First-principles data

| formula | space group | system | method | remark | highest zone-center phonon frequency [cm⁻¹] |
|---|---|---|---|---|---|
| CdSiP2 | I-42d | -0.5% biaxial strain in the (001) plane | DFT (PBEsol) | without LO-TO splitting | 479 |
| YAuAgMg | #216 | - | PET-OMat-S (machine-learned potential) | without LO-TO splitting | 196 |
| AgAuS2 | #12 | -1% uniaxial deformation along [100] | r2SCAN+D3(BJ) | without LO-TO splitting | 326 |
| Ta3Nb3As3Sb2P | #5 | biaxially strained by -1.5% in the (001) plane | PET-MAD-S 1.6+D3(BJ) (machine-learned potential) | without LO-TO splitting | 351 |
| SrAgZnGa2 | #119 | - | PET-OMAD-S (machine-learned potential) | without LO-TO splitting | 193 |
| Rb2PdH6 | Fm-3m | -1.6% uniaxial strain along [110] | DFT (PBEsol) | without LO-TO splitting | 1952 |
| TiHfSSe3 | #156 | P = 0.5 GPa | rVV10 | without LO-TO splitting | 307 |
| InGaZnO4 | #160 | -0.75% uniaxial deformation along [1-100] | DFT (r2SCAN) | without LO-TO splitting | 648 |
| NbS | #187 | - | rev-vdW-DF2 | without LO-TO splitting | 364 |
| Ga2Al4PNAs4 | #8 | +3% shear, axes [001] and [010] | DFT (PBEsol) | without LO-TO splitting | 607 |
| Ta2Se3 | #11 | - | MACE-MPA-0 (machine-learned potential) | without LO-TO splitting | 240 |
| InGa4P5 | #160 | - | GFN1-xTB (tight binding) | without LO-TO splitting | 368 |